Simulation summary

SiO2 (P3121), (0001) surface, α-quartz structure, 16.2 Å slab, relaxed in the 1×1 cell, cut between atomic planes 0.54 Å apart, with O outermost on both sides, for the Si atom 0.66 Å below the outermost atom; r2SCAN (remark: may depend on the slab's thickness; the slab may have begun to change phase, so it may depend on the thickness); out-of-plane displacement Δz from the bulk site (positive outward) 0.80 Å; lateral atomic relaxation from the bulk-truncated position 1.37 Å; Bader effective charge Q 3.25 e; minimum Si-O distance 1.608 Å
TiN (Fm-3m), (110) surface, 16.5 Å slab, relaxed in the 1×1 cell, cut between atomic planes 1.50 Å apart, with Ti and N outermost on both sides, for the outermost N atom; r2SCAN (remark: r2SCAN probably overstates the clean faces' magnetism); out-of-plane displacement Δz from the bulk site (positive outward) -0.04 Å; lateral atomic relaxation from the bulk-truncated position 0.00 Å; Bader effective charge Q -1.65 e; minimum N-Ti distance 2.015 Å
CoSi<sub>2</sub>, A step (close-packed, with a square microfacet) on the (111) surface, fluorite structure, unreconstructed, terrace ending in a whole Si-Co-Si layer, one layer high, from the vicinal (112) surface with terraces 8.7 Å wide, second lowest-energy edge termination in PBEsol at midway chemical potentials, whose least coordinated atom is Si with 5 neighbours, stoichiometric, for the Si atom with 8 neighbours within 2.76 Å; PBEsol; outward displacement from the bulk position normal to the vicinal surface 0.09 Å; average bond length change relative to bulk 0.6 %
WSi<sub>2</sub>, step along [3-31] on the (110) surface, C11b structure, unreconstructed, one layer high, from the vicinal (3 2 -3) surface with terraces 5.7 Å wide, for the W atom with 6 neighbours within 3.13 Å; PBEsol; outward displacement from the bulk position normal to the vicinal surface -0.15 Å; average bond length change relative to bulk -3.8 %; mean energy of the filled d states (E<sub>F</sub> set to zero) -2.27 eV